First-principles data

Formula & Space group & Functional & Remark & Result \\
\hline
CsCuFe2Se4 & Pma2 & r²SCAN & - & shear modulus of elasticity 12 GPa; modulus of elasticity in tension 31 GPa \\
Fe3Ni3P2 & C2 & r2SCAN+DMFT at 600 K with a fixed double counting, paramagnetic & - & DMFT spectral gap in the paramagnetic state 0.0 eV; highest DMFT-calculated instantaneous local moment along the quantization axis 2.34 μB; largest screened local moment along one axis from paramagnetic DMFT 1.79 μB \\
Cu9Ge & C2 & the RPA on formation and cohesion (on r2SCAN's orbitals) & - & random-phase-approximation (RPA) formation energy -0.02 eV per atom; cohesive energy E_coh from ACFDT-RPA 3.33 eV per atom \\
TlMg2RuO6 & R3 & HSE06 & - & computed energy band gap 2.49 eV \\
VNiC & Pma2 & r²SCAN & the magnetic order is undecided & magnetic moment 0.17 μB/atom \\
Ti2TaC & P63/mmc & r²SCAN & - & V/N 14.4 A^3/atom \\
BaFe2S4 & Cccm & HSE06 & - & computed energy band gap 2.60 eV \\
Rb2CaMn4P4 & I4/mmm & HSE06 & - & computed Eg (direct) 1.33 eV \\